First-principles data

[r2SCAN+U] VO2 (C2/c): net magnetization = 0.34 T
[DFT (r2SCAN)] tetragonal Zr5Ga2Sn (I4/mcm): net magnetization = 0.26 T, spin polarization at EF = -16 %